Calculated properties

compound & symmetry & system & theory & remark & surface formation energy [J/m²] \\
\hline
Cd3Hg2S4Se & I-4m2 & (100) surface, 6.3 Å film & r²SCAN+D3(BJ) & doubtful: it includes the strain energy of another functional's geometry & 0.50 \\
scheelite-type lutetium vanadate(101) & I4$_1$/a, No. 88 & slab thickness = 4.5 Å & HSE12s & doubtful: it includes the strain energy of another functional's geometry & 0.66 \\
hexagonal close-packed elemental barium(10$\bar{1}$0) & - & slab thickness = 7.5 Å & TM & doubtful: it includes the strain energy of another functional's geometry & 0.46 \\
CrB-type ScGa(100) & - & slab thickness = 7.9 Å & hybrid DFT (HSE06) & doubtful: it includes the strain energy of another functional's geometry & 1.63 \\
In3Al2N4As & R3m & (11-20) surface, 7.0 Å film & DFT (r2SCAN) & - & 0.97 \\
CuHgSI(010) & Pna2$_1$, No. 33 & slab thickness = 8.3 Å & hybrid DFT (HSE06) & - & 0.22 \\
ScSeS & P-1 & (010) surface, 9.6 Å film & DFT (LDA) & doubtful: it includes the strain energy of another functional's geometry & 0.47 \\
CoPdNi$_2$(110) & P4/mmm, No. 123 & slab thickness = 5.4 Å & DFT (r2SCAN) & - & 2.12 \\
Sc$_2$RuBi(110) & P4/mmm, No. 123 & slab thickness = 4.6 Å & DFT (r2SCAN) & - & 1.20 \\
LaNi$_2$Ga(10$\bar{1}$0) & P6$_3$/mmc, No. 194 & slab thickness = 14.4 Å & HSEsol & doubtful: it includes the strain energy of another functional's geometry & 1.70 \\
LiBaAlF$_6$(11$\bar{2}$0) & P312, No. 149 & slab thickness = 5.1 Å & PET-MAD-S 1.6 (machine-learned potential) & - & 0.57 \\
CdSnGe$_2$O$_6$(001) & C2/c, No. 15 & slab thickness = 5.3 Å & DFT-PBEsol & - & 0.40 \\
MgYPd$_2$(110) & P4/mmm, No. 123 & slab thickness = 7.1 Å & DFT-PBEsol & - & 1.13 \\
AgSbS(100) & Pnma, No. 62 & slab thickness = 12.3 Å & PET-MAD-S 1.6 (machine-learned potential) & - & 0.24 \\
Sn$_4$SbP$_2$(10$\bar{1}$1) & R$\bar{3}$m, No. 166 & slab thickness = 10.5 Å & optB88-vdW & doubtful: it includes the strain energy of another functional's geometry & 0.55 \\
Pd$_2$AuZn(110) & Fm$\bar{3}$m, No. 225 & slab thickness = 8.8 Å & hybrid DFT (HSE06) & doubtful: it includes the strain energy of another functional's geometry & 1.13 \\
HgZn$_2$S$_2$Se(11$\bar{2}$0) & P3m1, No. 156 & slab thickness = 9.9 Å & HISS+SOC & doubtful: it includes the strain energy of another functional's geometry & 0.35 \\
Fe2Co2PtNi & P-3m1 & (11-20) surface, 8.1 Å film & HISS & doubtful: it includes the strain energy of another functional's geometry & 1.90 \\
AgAl & Pmmn & (001) surface, 9.4 Å film & DFT-PBEsol & - & 1.50 \\
MgLaRhGe$_2$(100) & I$\bar{4}$m2, No. 119 & slab thickness = 12.5 Å & DFT (r2SCAN) & - & 1.36 \\
KNaCdSnS$_4$(100) & I$\bar{4}$, No. 82 & slab thickness = 7.0 Å & hybrid DFT (HSE06) & - & 0.28 \\
Mg$_6$Ir$_2$Rh(10$\bar{1}$0) & P$\bar{3}$m1, No. 164 & slab thickness = 7.8 Å & hybrid DFT (HSE06) & doubtful: it includes the strain energy of another functional's geometry & 1.62 \\
Hf$_2$C(001) & Fd$\bar{3}$m, No. 227 & slab thickness = 13.8 Å & DFT-PBEsol & - & 2.12 \\
calcium monoaluminate(010) & P2$_1$/m, No. 11 & slab thickness = 7.5 Å & DFT (r2SCAN) & - & 1.10 \\
Mg2Rh3In & P4/mmm & (110) surface, 8.9 Å film & hybrid DFT (HSE06) & doubtful: it includes the strain energy of another functional's geometry & 1.61 \\
TaRh$_2$Al(110) & P4/mmm, No. 123 & slab thickness = 6.1 Å & PET-OMAD-S (machine-learned potential) & - & 2.44 \\
Pt$_2$Pd$_5$(001) & C2/m, No. 12 & slab thickness = 18.2 Å & DFT-PBEsol & - & 2.05 \\
LaNi$_2$SnP(100) & P4/nmm, No. 129 & slab thickness = 4.3 Å & SevenNet-0 (machine-learned potential) & - & 0.83 \\
Ir3RhAl4 & I4/mmm & (100) surface, 4.2 Å film & hybrid DFT (HSE06) & doubtful: it includes the strain energy of another functional's geometry & 2.43 \\
Zr2Rh2Au & P4/mbm & (100) surface, 3.7 Å film & HISS & doubtful: it includes the strain energy of another functional's geometry & 1.95 \\
ZrTa$_5$Ru$_6$(001) & P2/m, No. 10 & slab thickness = 6.8 Å & HISS & doubtful: it includes the strain energy of another functional's geometry & 2.56 \\
Ta$_5$Mo(100) & C2/m, No. 12 & slab thickness = 14.7 Å & DFT (r2SCAN) & - & 2.74 \\